Simulation summary

Formula & Space group & Case & Functional & Remark & Result \\
\hline
SiH$_{2}$Cl adspecies on the Si termination of tetragonal MoSi$_{2}$(112) & - & - & r2SCAN+rVV10//rev-vdW-DF2 & the same calculation in rev-vdW-DF2 missed its lab check; some starts fell apart, so it may be short-lived & formation energy (against SiH4(g), HCl(g) and H2(g)) -1.76 eV \\
gallium arsenide & F$\bar{4}$3m & compression ∥ [111], all other σ$_{ij}$ = 0 & r2SCAN meta-GGA & - & true compressive stress (at 0.8% compressive strain) 1.13 GPa; true compressive stress (at 2% compressive strain) 2.88 GPa; true compressive stress (at 4% compressive strain) 5.88 GPa; true compressive stress (at 6% compressive strain) 8.86 GPa; true compressive stress (at 8% compressive strain) 11.9 GPa; true compressive stress (at 10% compressive strain) 14.7 GPa \\
gas-phase ligand-exchange reaction TiBr$_{4}$ + BCl$_{3}$ → TiBr$_{3}$Cl + BBrCl$_{2}$ & - & - & r2SCAN-D4//ωB97X-D3(BJ) & not checked against measurements & transition-state enthalpy at 298 K (relative to the separated reactants, singlet path, step 1 of 2) 38.7 kJ/mol \\
hydrogen transfer from adsorbed Ta(NH$_{3}$)F to the N-terminated ε-TaN(10$\bar{1}$1) surface to form adsorbed Ta(NH$_{2}$)F & - & - & r2SCAN+rVV10//rev-vdW-DF2 & the same calculation in rev-vdW-DF2 missed its lab check & activation barrier from the adsorbed reactant 0.59 eV \\
transformation of H$_{2}$O$_{2}$ plus GeH(OH)(GeH$_{3}$)$_{2}$ into H$_{2}$O plus GeH(OH)(GeH$_{3}$)(OGeH$_{3}$) under aqueous conditions & - & 1 M in pure H2O, no dissociation, no explicit solvent waters & PBE0-D3(BJ)/SMD//B3LYP-D4 & checked against only a few measurements & Gibbs energy of reaction at 25 °C -350.6 kJ/mol \\
a-SiO$_{2}$ (4.1 OH/nm²) & - & reaction O-[C3H9Si]* + InMe3 → O-InMe2* + [C3H9Si]Me (InMe3 = trimethylindium) at a full inhibitor layer of (dimethylamino)trimethylsilane (bound by SiMe3(NMe2) + H* → SiC3H9* + C2H7N; 2.8 per nm²), 1.45 nm² supercell, gas pressure 10 Pa & transition-state theory on ωB97M-V//r2SCAN+rVV10 & not checked against measurements; one patch of a glass that a learned potential made; the slab has a lower form; with estimated vibrations & log10 of the rate constant of the reaction from the adsorbed state in s⁻¹ (250 °C) -11.6 \\
a-TiO$_{2}$ (4.1 OH/nm²) & - & reaction O-H* + MoO2Br2 → O-MoO2Br* + HBr, surface cell area 1.46 nm² & r2SCAN+rVV10 & one patch of a glass that a learned potential made & Bader charge of the reacting H atom at the transition state 0.36 e; Bader charge of the reacting Mo atom at the transition state 2.56 e; Bader charge of the reacting Br atom at the transition state -0.39 e \\
CH$_{3}$C(CH)CH$_{2}$* → CH$_{3}$CCH* + CH$_{2}$* on Cu(111) & - & - & harmonic transition-state theory on rev-vdW-DF2 & this method missed its lab check on barriers & log10 of the forward rate constant in s⁻¹ (200 °C) -2.4; log10 of the forward rate constant in s⁻¹ (300 °C) 0.4; log10 of the forward rate constant in s⁻¹ (400 °C) 2.3; log10 of the backward rate constant in s⁻¹ (300 °C, per site at unit coverages) 7.8 \\